Calculated properties

SrI2 (strontium iodide) in Pnma, uniaxial [100] strain of +1.5%, laterally clamped | PBE | mean distance to the nearest neighbour 3.357 Å | shortest distance from Sr to its first shell of neighbours 3.332 Å | longest distance from Sr to its first shell of neighbours 3.568 Å